AM05 run on TiZrW2C4 (P2/m) finished: computed energy band gap = 0.0 eV
HSE06 run on beta-UCdO4, ε = +2.4% along [001], all other strain components zero finished: computed energy band gap = 3.8 eV
GW (G0W0 from HSE06) run on C3H5AuClN (#11), 1 GPa finished: computed energy band gap = 5.6 eV
HSE06 run on Y4PtGa3 (Imm2), at 2 GPa finished: computed energy band gap = 0.0 eV
LDA run on CuPdAu7 (P312) finished: computed energy band gap = 0.0 eV
HSE06 run on ordered La2Hf0.5Zr0.5O5 (#38) finished: computed energy band gap = 5.1 eV
rVV10 run on C6H18F2N2Pd (#12) finished: computed energy band gap = 2.0 eV
r2SCAN run on Co2Pt2Cu3 (#12), (001) in-plane biaxial strain of -0.75% finished: computed energy band gap = 0.0 eV